AlFe<sub>3</sub>Mn(12-3) (P2<sub>1</sub>/c) by DFT-r2SCAN -> work function 4.60 eV
Co<sub>3</sub>Pt<sub>3</sub>Ti<sub>2</sub>(112) (Pmmm) by DFT-r2SCAN -> work function 4.81 eV
FeNiPt<sub>6</sub>(111) (P4/mmm) by DFT-r2SCAN -> work function 5.00 eV
half-Heusler MgNiSb (F-43m), (100) surface, no spin by DFT-r2SCAN -> work function 4.05 eV
FeMo<sub>5</sub>Ta<sub>6</sub>(011) (Immm) by DFT-r2SCAN -> work function 3.91 eV
Ca<sub>5</sub>Sb<sub>3</sub>(10-12) (P6<sub>3</sub>/mcm) by DFT-PBEsol -> work function 3.31 eV
AgBi<sub>3</sub>Hf<sub>5</sub>(11-22) (P6<sub>3</sub>/mcm) by DFT-r2SCAN -> work function 3.84 eV
Heusler AlCo<sub>2</sub>Ti(331) by DFT-r2SCAN -> work function 4.01 eV
AgLi<sub>2</sub>P(0001) (P6<sub>3</sub>/mmc) by DFT-r2SCAN -> work function 1.99 eV
Fe8Co2Ga (C2/m), (40-1) surface by DFT-r2SCAN -> work function 3.98 eV
BiInO<sub>2</sub>(21-30) (P6<sub>3</sub>/mmc) by r2SCAN+rVV10 -> work function 3.82 eV
BeFePt<sub>2</sub>(001) (P4/mmm) by DFT-r2SCAN -> work function 4.47 eV
AgAuCdLa<sub>2</sub>(311) (Cmmm) by DFT-r2SCAN -> work function 3.07 eV
Ce<sub>3</sub>OsSi(131) (Fmmm) by DFT-r2SCAN -> work function 2.96 eV
AuGa(210) (Pnma) by DFT (LDA) -> work function 4.90 eV
L21 Au<sub>2</sub>InSc(331) by DFT-r2SCAN -> work function 4.34 eV